Calculated properties

According to PBEsol, SbSeO (I4/mmm, #139) (remark: without LO-TO splitting) has a highest Γ-point phonon frequency of 375 cm^-1. According to PBEsol, HgBeS2 (I-42d, #122) has a cell volume per atom of 18.8 A^3/atom. At the PBEsol level, Ga4NAs2Sb (I-4, #82) shows an incompressibility of 79 GPa. According to PBEsol, PdAuSn4 (P4/mmm) has an elastic constant C33 of 106.7 GPa, an elastic constant C44 of 4.40 GPa, an intraband plasma frequency ωp (isotropic average) of 6.747 eV, a bare in-plane plasma frequency ωp,ab of 6.686 eV, an intraband plasma energy for polarisation parallel to the c axis of 6.869 eV and a directionally averaged resistivity–mean free path product of 10.91 10⁻¹⁶ Ω m².